When a surface Cu atom (bonded to 9 Cu, and to C of the adsorbate; 0.1 Å above the adsorbate-free surface's top heavy atom; one of 6 alike) beside the adsorbed product of the step AlMe2* → AlMe* + Me* (earlier: AlMe3 monomer dissociates at its bond to Me) on bare Cu(111) (coverage 1.14 per nm²) is calculated with PBEsol ΔSCF on r²SCAN+rVV10 geometries (remark: its lab check passed, but had no case like this; the product may have lower forms), the BE(Cu 2p3/2) relative to the Fermi edge with single-line experimental calibration is 932.63 eV and the Cu 2p3/2 BE shift from the substrate signal is -0.19 eV. When initially bare α-quartz SiO2(0001), closed by siloxane bridges, after adsorbing 7.0 HBr per nm² (1.44 nm² cell) is calculated with HSE06//r²SCAN+rVV10 (remark: a rebuilt layer, which a real surface needn't reach), the E_CBM − E_vac for the slab's top half is -1.56 eV. We ran HSE06 on r²SCAN geometries on an O atom (bonded to 1 In, 1 Ga and 1 Zn; 2.82 Å from the defect) at an O vacancy holding one H (charge -1; as H on metal; the missing O was bonded to 1 In, 1 Ga and 2 Zn; nearest metals Zn at 1.9 Å, Zn at 2.0 Å, Ga at 2.0 Å, In at 2.2 Å and Zn at 2.8 Å) in amorphous 1:3:6 indium-gallium-zinc oxide (remark: such values missed their lab check; a learned potential made the glass; it may ionize in a larger cell; metals trap two of the electrons, and in HSE06 such forms are almost never as stable as charge +1) and found that its C_Q (e²qQ/h) of ¹⁷O is 3.11 MHz. When W on Al's site in wurtzite AlN (P63mc) (charge -1, spin 2, about Cs symmetry) is calculated with PBEsol on HSE06 geometries (remark: sensitive to the k-mesh), the sum of Al atomic spin populations is 0.70 electrons, the sum of N atomic spin populations is 1.01 electrons and the sum of W atomic spin populations is 2.29 electrons. We ran r²SCAN molecular dynamics on the recoil ejection of SiH2F from the surface of Si(110), with one H on each top Si atom, then modified (added HF: 3.2 per nm²) (kick along the outward normal to the group SiH2F as a whole, which has 1 Si-Si bond to the surface and whose Si lies 0.95 Å below the highest atom, 1.25 nm² cell at 0 K) (remark: not checked against measurements) and found that its est. post-escape outward K.E. of SiH₂F (recoil energy 5.3 eV) is 0.34 eV and its est. post-escape outward K.E. of SiH₂F (recoil energy 5.685 eV) is 0.83 eV. We ran HSE06 on Ag on Dy's site in Dy2O3 (Ia-3) (on the 8a site with 6 O neighbours at a mean 2.28 Å, with the pure elements as reservoirs) (remark: the guest's 4f shell is frozen; not checked against measurements) and found that its defect formation energy at mid-gap is 9.47 eV, its thermodynamically stable charge state at EF = E_VBM + Eg/2 is -2 e, its E_f(q = +2, EF = E_VBM) is 8.91 eV, its E_f(q = +1, EF = E_VBM) is 9.56 eV, its E_f(q = 0, EF = E_VBM) is 10.63 eV and its E_f(q = -1, EF = E_VBM) is 12.44 eV. When an O vacancy with added NH near the interface of orthorhombic Hf₀.₅Zr₀.₅O₂(100) on amorphous Al₂O₃ (0.0 Å deep in a-Al₂O₃, measured from interface 1) is calculated with r²SCAN (remark: one site in one model; a metastable level in HSE06; the passivant doesn't stay bonded at the defect; the same calculation in HSE06 missed its lab check), the Et − EV (+2/+1, o-Hf₀.₅Zr₀.₅O₂) is 1.11 eV and the Et − EV (+1/0, o-Hf₀.₅Zr₀.₅O₂) is 1.16 eV. When a defect pair of a zinc-on-gallium substitution and a silicon-on-indium substitution (Zn_Ga–Si_In) in CuAu-type InGaAs₂ (In and Ga in alternate (001) planes (the real alloy is mostly random), charge 0, C1 symmetry, atom: the defect's Si, with 4 As as neighbours) is calculated with r²SCAN, the largest eigenvalue of the on-site force-constant matrix (all other atoms held fixed) is 11.7 eV/Å², the self-force constant along the middle principal axis with the rest of the lattice frozen is 10.6 eV/Å² and the self-force constant along the softest principal axis with the rest of the lattice frozen is 10.5 eV/Å². When an O atom (bonded to 2 In, 1 Ga and 1 Zn at 1.88 to 2.62 Å) in amorphous 3:2:1 indium-gallium-zinc oxide (defect-free, melt-quenched sample 4) is calculated with r²SCAN (remark: such values missed their lab check; a learned potential made the glass), the C_Q (e²qQ/h) of ¹⁷O is 3.20 MHz and the η (EFG) is 0.78. We ran HSE06 on the Se-substituted N dangling bond (three Ga back-bonds) near the SiO₂/polar GaN interface (d = 1.1 Å into GaN, interface 2: N-polar GaN(000-1)/SiO₂) (remark: one site in one model; its depth differs with its charge) and found that its total spin moment in charge state +2 is 0.00 μB, its d(Se–O), shortest bond of the Se atom, q = +2 is 1.860 Å and its Q(Se) from IAO analysis, charge state +2 is 0.49 e. When an ordered monolayer of the phosphonic acid C12H27O3P (R-PO(OH)2 → RPO3H* + ½ H2, R = dodecyl) on clean ZrN(100) surface is calculated with r²SCAN+rVV10 on rev-vdW-DF2 geometries (remark: not checked against measurements; a small difference, which magnifies errors), the reaction energy per additional molecule as coverage goes from 3.18 to 3.82 nm⁻² (negative if favourable) is -5.4 eV and the reaction energy per additional molecule as coverage goes from 3.82 to 4.77 nm⁻² (negative if favourable) is -4.9 eV. We ran rev-vdW-DF2 on SiH₃SiHSiH₃ adsorbed on CsCl-type RuSi(110), Ru/Si termination, O precoverage 12.3 nm⁻² (0.97 nm² surface supercell) (remark: the surface itself rearranges; the layer rearranges into a lower form than its reference; the search may have missed a lower arrangement of the layer; may include a further rebuilding of the surface) and found that its shortest Si–Ru bond length between adsorbate and surface is 2.51 Å, its shortest Si(adsorbate)–Si(surface) bond length is 2.62 Å, its shortest H–Ru bond length between adsorbate and surface is 1.78 Å, its length of the longest Si-H bond within the adsorbed species is 1.64 Å and its longest Si-Si bond length in the adsorbate is 2.39 Å. We ran RPBE on r²SCAN geometries on diffusion of interstitial iron in NbSi₂ (niobium disilicide) (P6₂22, no. 180) (remark: not checked against measurements) and found that its activation energy for migration in the [001] direction is 2.16 eV, its Em (3D) is 2.31 eV and its transition-state solution energy of Fe, highest saddle, vs. elemental bulk Fe is 3.63 eV. When a rhodium-on-magnesium substitution (Rh_Mg) in magnesium cadmium telluride (Mg₃CdTe₄) (P-43m, no. 215) (chemically ordered alloy) is calculated with DD-RSH-CAM, the shortest Rh–Te bond length, q = +1 is 2.64 Å, the Rh dopant offset from the lattice site at q = +1 is 0.01 Å, the shortest Rh–Te bond length, q = 0 is 2.72 Å, the Rh dopant offset from the lattice site at q = 0 is 0.01 Å, the shortest Rh–Te bond length, q = -1 is 2.73 Å and the Rh dopant offset from the lattice site at q = -1 is 0.28 Å. We ran PBEsol on HSE06 geometries on Ca on Hf's site next to interstitial Cu in monoclinic HfO2 (P21/c) (charge 0, spin 1/2, about C1 symmetry, nucleus: O with 1 Cu at 1.94 Å and 3 Hf at 2.15 to 2.21 Å, 1.94 Å from the atom with the most spin) and found that its isotropic hyperfine interaction with the oxygen-17 nucleus is -37.1 MHz, its ¹⁷O anisotropic hfi parameter (A∥ − a)/2 is -17.9 MHz, its quadrupolar coupling constant χ of oxygen-17 is -3.50 MHz and its net spin within the atom's Voronoi cell is 0.107 electrons. When the reaction Ga* + Cl* + HCOOH(g) → Ga(HCOO)* + HCl(g) at a top Ga atom (originally bonded to 3 N and 2 Cl) on GaN(0001) with Cl at three quarters of a monolayer relative to the top Ga layer (surface unit cell of 1.05 nm²) is calculated with RPBE//r²SCAN+rVV10 (remark: not checked against measurements; the polar slab has an unscreened field), the ligand-uptake reaction energy is -0.08 eV.